Computed values

With HSE06, we obtain for the La-Ta pair (LaHf–TaHf) in monoclinic hafnium dioxide (charge -1, spin 1/2, about C1 symmetry) a net spin on all the Hf atoms of 0.07 electrons, a net spin on all the La atoms of 0.00 electrons, a net spin on all the O atoms of 0.25 electrons and a net spin on all the Ta atoms of 0.67 electrons.